Simulation summary

Task: estimate the transition-state theory on HSE06-D3(BJ)//r2SCAN+rVV10 with a ωB97M-V cluster correction result for the etch step (*N)2(*NH)SiH + HF(g) + H2O(g) → (*N)2SiHF···*NH2 + H2O(g) (HF adding across the Si-N back bond (to *NH), with H2O as the proton's relay) on β-Si₃N₄(0001) with surface group densities of 6.0 nm⁻² for NH₂ and 6.0 nm⁻² for NH (1.50 nm² cell) (remark: r2SCAN+rVV10 missed its lab check on barriers; the products lie above the transition state).
Answer: log₁₀ of the surface reaction rate constant k (s⁻¹) from the adsorbed state at 25 °C -7.9, log₁₀ of the surface reaction rate constant k (s⁻¹) from the adsorbed state at 250 °C 0.8 and log₁₀ of the surface reaction rate constant k (s⁻¹) from the adsorbed state at 600 °C 5.4

Q: What does transition-state theory on HSE06-D3(BJ)//r2SCAN+rVV10 with a ωB97M-V cluster correction give for the reaction O-Sn(NMe2)2(OH)* + H2O → O-Sn(NMe2)(OH)2* + HNMe2 (co-reactant's ligand exchange; following O-H* + Sn(NMe2)4 → O-Sn(NMe2)3* + HNMe2 and then O-Sn(NMe2)3* + H2O → O-Sn(NMe2)2(OH)* + HNMe2; the grafted Sn is bonded to one O of the surface) on (101) surface of α-cristobalite SiO₂ with 4.9 Q³ silanols per nm² (1.63 nm² cell) (remark: r2SCAN+rVV10 missed its lab check on barriers; the products lie above the transition state)?
A: The log10 k for the surface reaction of the adsorbed reactant (k in s⁻¹, 300 °C) is 8.7 and the log10 k for the surface reaction of the adsorbed reactant (k in s⁻¹, 400 °C) is 9.2.